Simulation summary

Task: estimate the B2GP-PLYP-D3(BJ)//ωB97X-D3(BJ) result for the gas-phase dissociative electron attachment e⁻ + SbCl2(NHtBu) → SbCl2⁻ + NHtBu (remark: not checked against measurements; a ground state's spin is unsure).
Answer: 0 K thermochemical limit for the reaction 0.92 eV

Task: estimate the CCSD(T)//ωB97X-D3(BJ) result for the gas-phase ion-pair formation e⁻ + SiMe3(iBu) → SiMe2(iBu)⁺ + CH3⁻ + e⁻ (remark: not checked against measurements).
Answer: 0 K thermochemical limit for the reaction 9.86 eV

Task: estimate the ωB97M-V//ωB97X-D3(BJ) result for the gas-phase ion-pair formation e⁻ + NbF4(NEtMe) → NbF3(NEtMe)⁺ + F⁻ + e⁻ (remark: not checked against measurements).
Answer: 0 K thermochemical limit for the reaction 8.77 eV

Task: estimate the ωB97M-V//ωB97X-D3(BJ) result for the gas-phase dissociative electron attachment e⁻ + BH(iPr)2 → BH(iPr) + iPr⁻ (remark: not checked against measurements).
Answer: 0 K thermochemical limit for the reaction 4.48 eV

Q: What does PBE0-D3(BJ)//ωB97X-D3(BJ) give for the gas-phase ion-pair formation e⁻ + Nb(O)H(OiPr)2 → Nb(O)H(OiPr)⁻ + OiPr⁺ (rearranged) + e⁻ (remark: not checked against measurements; a ground state's spin is unsure)?
A: The 0 K thermochemical limit for the reaction is 9.32 eV.

Q: What does B2GP-PLYP-D3(BJ)//ωB97X-D3(BJ) give for the gas-phase dissociative ionization e⁻ + SbCl3(SMe2) → SbCl2(SMe2) + Cl⁺ + 2 e⁻ (remark: not checked against measurements)?
A: The 0 K thermochemical limit for the reaction is 16.28 eV.

Q: What does B2GP-PLYP-D3(BJ)//ωB97X-D3(BJ) give for the gas-phase dissociative ionization e⁻ + MgCp(vinyl) → MgCp⁺ + C2H3 + 2 e⁻ (remark: not checked against measurements)?
A: The 0 K thermochemical limit for the reaction is 9.65 eV.

Q: What does B2GP-PLYP-D3(BJ)//ωB97X-D3(BJ) give for the neutral Cl-loss channel leading to the loose ion–neutral complex [SbCl2·THF]⁻ in gas-phase DEA to SbCl3·THF (thf: tetrahydrofuran) (remark: not checked against measurements)?
A: The 0 K thermochemical limit for the reaction is 1.62 eV.